First-principles data

Compound; Case; Method; Remark; Mean bond distance between the indium atom and its first neighbours [Å]; Distance from In to its closest neighboring atom [Å]; max. In NN distance [Å]; Displacement Δr of In relative to the host lattice site [Å]; Mean NN distance d_NN of the replaced atom (undoped host) [Å]
wurtzite CdSe (P63mc) with In on 1.39% of the Cd sites (2.4×10²⁰ cm⁻³); periodic array of neutral dopants, at the undoped r2SCAN+rVV10 lattice, site symmetry 3m; DFT-r2SCAN; not checked against measurements; 2.616; 2.615; 2.619; 0.00; 2.642